Calculated properties

amorphous InGaZnO4 of low density (5.53 g/cm³), O atom (neighbours Ga at 1.80 Å (which has 4 O), Zn at 1.95 Å (4 O), In at 2.08 Å (3 O); 1.72 Å from the defect) at an O vacancy (charge 0; the missing O was bonded to 3 In and 1 Ga; nearest metals In at 2.2 Å, Ga at 2.2 Å, In at 2.4 Å, In at 2.8 Å and In at 3.0 Å), 1 eV broadening, energy scale calibrated to ZnO's measured peak | r2SCAN with half a core hole (remark: such values missed their lab check; a learned potential made the glass) | onset energy of the oxygen K-edge NEXAFS spectrum at the 0.25 Mb level: 531.75 eV | E_centroid (O K-edge XAS, 528–548 eV): 538.93 eV | photon energy of the 1st of 2 absorption maxima at the oxygen K edge: 536.2 eV | absorption peak position E_peak at the O K edge (peak 2 of 2): 543.0 eV